Simulation summary

| crystal | case | method | remark | log₁₀ K_bind (25 °C) |
|---|---|---|---|---|
| formation of [In(C2H3N)(H2O)5]³⁺ from [In(H2O)6]³⁺ and C2H3N in water with loss of H2O | ligand, in any protonation state: acetonitrile | ωB97M-V/SMD//B3LYP-D4 with 12 explicit outer waters plus a DLPNO-CCSD(T) correction found without them | the same calculation in ωB97M-V/SMD missed its lab check; the method's mean absolute error on like measurements is 2.3 log units | -1.7 |